Simulation summary

Mo7Rh (P4/mmm, no. 123) by MACE-MPA-0 (machine-learned potential) -> shear modulus (Hill average) 76.56 GPa, Young's modulus (Hill average) 209.7 GPa, elastic constant C11 362.5 GPa, elastic constant C12 220.5 GPa, elastic constant C13 219.2 GPa, elastic constant C33 359.6 GPa
Cd3Zn4Te7 (R3m, no. 160) by SevenNet-l3i5 (machine-learned potential) -> shear modulus (Hill average) 15.52 GPa, Young's modulus (Hill average) 41.05 GPa, elastic constant C11 62.95 GPa, elastic constant C12 27.73 GPa, elastic constant C13 23.53 GPa, elastic constant C33 71.97 GPa